DFT results

[MACE-MPA-0 (machine-learned potential)] LiAgS (space group #129): shear modulus (Hill average) = 9.31 GPa, Young's modulus (Hill average) = 26.38 GPa, elastic constant C11 = 84.05 GPa, elastic constant C12 = 34.63 GPa, elastic constant C13 = 37.46 GPa, elastic constant C33 = 91.74 GPa
[WC] SmSbTe (space group #129), +2.25% shear, axes [110] and [001]: density of states within about 0.2 eV of the Fermi level = 2.691 states/eV per atom, spin polarisation near the Fermi level = 82.11 %, largest spin moment on one atom = 5.456 μB